| formula | symmetry | method | result |
|---|---|---|---|
| La<sub>3</sub>AsS<sub>6</sub> | Cmc2<sub>1</sub>, no. 36 | r2SCAN+rVV10 | maximum phonon wavenumber 368 cm⁻¹; highest LO phonon frequency at Γ 366 cm⁻¹ |
| ScF<sub>3</sub> (scandium trifluoride) | R-3c, no. 167 | DFT (r2SCAN) | static ε<sub>r</sub> 8 |